Computed values

Calculations on CaPb3Cu4As4F4 (I4mm) with DFT-LDA (remark: doubtful: it includes the strain energy of another functional's geometry) yield an energy relative to the composition-weighted average of CaCuAsF and PbCuAsF in their P4/nmm forms of -0.756 meV/atom.